{"formula": "alpha-quartz silicon dioxide", "case": "vacancy–H defect pair (v_Si–H_i), charge +1, spin 1, about C1 symmetry, nucleus: Si with 4 O at 1.57 to 1.80 Å, part of the defect, 3.48 Å from the atom with the most spin", "xc": "r2SCAN on HSE06 geometries", "net spin on the atom (in its Voronoi cell) [electrons]": 0.001}
{"formula": "hafnia (HfO2)", "sg": "No. 29", "case": "C atom occupying an O lattice site, charge -1, spin 1/2, on the O site with 4 Hf at a mean 2.18 Å, about C1 symmetry, nucleus: C with 4 Hf at 2.13 to 2.21 Å, part of the defect and with the most spin", "xc": "r2SCAN on HSE06 geometries", "remark": "the electron may be partly the host's own", "net spin on the atom (in its Voronoi cell) [electrons]": 0.662}
{"formula": "β-Si3N4", "sg": "P63/m", "case": "Ge on Si's site next to O on N's site, charge 0, spin 1/2, on the N site with 3 Si at a mean 1.73 Å, about Cs symmetry, nucleus: Si with 4 N at 1.71 to 1.74 Å, 2.9 Å from the atom with the most spin, mean of 2 alike", "xc": "r2SCAN on HSE06 geometries", "remark": "this charge is never the stable one", "net spin on the atom (in its Voronoi cell) [electrons]": 0.001}
{"formula": "diamond cubic Si", "sg": "Fd-3m", "case": "Co on Si's site, charge -2, spin 3/2, about Td symmetry, nucleus: Co with 4 Si at 2.31 Å, part of the defect and with the most spin", "xc": "DD-PBE0 on HSE06 geometries", "remark": "sensitive to the k-mesh", "net spin on the atom (in its Voronoi cell) [electrons]": 1.944}
{"formula": "IGZO (InGaZnO4)", "sg": "No. 10", "case": "Sn–vacancy defect pair (Sn_In–v_Zn), Ga and Zn ordered in rows, charge 0, spin 1/2, on the In site with 6 O at a mean 2.19 Å, about C1 symmetry, nucleus: Sn with 6 O at 2.02 to 2.15 Å, part of the defect, 4.66 Å from the atom with the most spin", "xc": "r2SCAN on HSE06 geometries", "remark": "this charge is never the stable one", "net spin on the atom (in its Voronoi cell) [electrons]": 0.000}
{"formula": "4H-silicon carbide", "sg": "No. 186", "case": "P–vacancy defect pair (P_C–v_C), 4H polytype, charge +2, spin 1/2, on the quasi-cubic site of C and the quasi-cubic site of C, about C1 symmetry, nucleus: P with 4 Si at 2.16 to 2.21 Å, part of the defect, 3.56 Å from the atom with the most spin", "xc": "PBEsol on HSE06 geometries", "net spin on the atom (in its Voronoi cell) [electrons]": 0.008}
{"formula": "A-type lanthana", "case": "Al atom occupying a La lattice site, charge -1, spin 1/2, about Cs symmetry, nucleus: La with 7 O at 2.41 to 2.94 Å, with the most spin, mean of 2 alike", "xc": "r2SCAN on HSE06 geometries", "remark": "the cell is far too small for this state", "net spin on the atom (in its Voronoi cell) [electrons]": 0.114}
{"formula": "sinoite (disilicon dinitride oxide)", "case": "vacancy–H defect pair (v_O–H_i), charge -2, spin 1/2, about C1 symmetry, nucleus: Si with 1 H at 1.56 Å, 3 N at 1.89 to 2.03 Å and 1 Si at 2.29 Å, with the most spin", "xc": "HSE06 hybrid DFT", "net spin on the atom (in its Voronoi cell) [electrons]": 0.313, "net s spin on the atom (in its PAW sphere) [electrons]": 0.010, "net p spin on the atom (in its PAW sphere) [electrons]": 0.070, "net d spin on the atom (in its PAW sphere) [electrons]": 0.028}
{"formula": "bixbyite In2O3", "sg": "Ia-3", "case": "Ni on In's site, charge -1, spin 1, on the In site with 6 O at a mean 2.18 Å, about S6 symmetry, nucleus: Ni with 6 O at 2.15 Å, part of the defect and with the most spin", "xc": "r2SCAN on HSE06 geometries", "net spin on the atom (in its Voronoi cell) [electrons]": 1.696}
{"formula": "alpha-aluminum oxide", "sg": "No. 167", "case": "C–N defect pair (C_Al–N_O), charge -1, spin 1/2, about C1 symmetry, nucleus: Al with 6 O at 1.75 to 2.13 Å, 3.12 Å from the atom with the most spin", "xc": "DD-PBE0 on HSE06 geometries", "remark": "this charge is never the stable one", "net spin on the atom (in its Voronoi cell) [electrons]": 0.007}
{"formula": "gallium(III) phosphide (GaP)", "case": "Ga interstitial, charge +2, spin 1/2, about Td symmetry, nucleus: Ga with 4 P at 2.34 to 2.45 Å, 4.86 Å from the atom with the most spin, mean of 4 alike", "xc": "r2SCAN on HSE06 geometries", "net spin on the atom (in its Voronoi cell) [electrons]": 0.054}
{"formula": "zircon-type hafnium orthosilicate", "case": "N–vacancy defect pair (N_O–v_O), charge 0, spin 1/2, about Cs symmetry, nucleus: Si with 4 O at 1.63 to 1.65 Å, 5.5 Å from the atom with the most spin", "xc": "r2SCAN on HSE06 geometries", "remark": "this charge is never the stable one", "net spin on the atom (in its Voronoi cell) [electrons]": 0.003}
{"formula": "aluminum nitride (AlN)", "case": "N-on-Al antisite defect, charge -3, spin 1/2, about C1 symmetry, nucleus: Al with 4 N at 1.81 to 1.90 Å, 2.89 Å from the atom with the most spin", "xc": "HSE06 hybrid DFT", "net spin on the atom (in its Voronoi cell) [electrons]": 0.017, "net s spin on the atom (in its PAW sphere) [electrons]": -0.002, "net d spin on the atom (in its PAW sphere) [electrons]": 0.007}
{"formula": "germanium (Ge)", "case": "Ge interstitial, at the measured lattice, charge +1, spin 1/2, about Cs symmetry, nucleus: Ge with 4 Ge at 2.41 to 2.44 Å, 7.33 Å from the atom with the most spin", "xc": "DD-PBE0 on HSE06 geometries", "remark": "this charge is never the stable one", "net spin on the atom (in its Voronoi cell) [electrons]": 0.027}
{"formula": "rutile stannic oxide", "sg": "No. 136", "case": "Al–vacancy defect pair (Al_Sn–v_O), charge +2, spin 1/2, about Cs symmetry, nucleus: Sn with 6 O at 2.04 to 2.10 Å, 4.91 Å from the atom with the most spin, mean of 2 alike", "xc": "PBEsol on HSE06 geometries", "net spin on the atom (in its Voronoi cell) [electrons]": -0.001}
{"formula": "zinc-blende SiGe", "sg": "No. 216", "case": "P–vacancy defect pair (P_Ge–v_Si), an ordered alloy, charge -1, spin 1, about C3v symmetry, nucleus: Si with 4 Ge at 2.40 to 2.43 Å, 2.43 Å from the atom with the most spin, mean of 6 alike", "xc": "HSE06 hybrid DFT", "remark": "the ground state is unsure", "net spin on the atom (in its Voronoi cell) [electrons]": 0.061, "net s spin on the atom (in its PAW sphere) [electrons]": 0.004, "net p spin on the atom (in its PAW sphere) [electrons]": 0.018, "net d spin on the atom (in its PAW sphere) [electrons]": 0.003}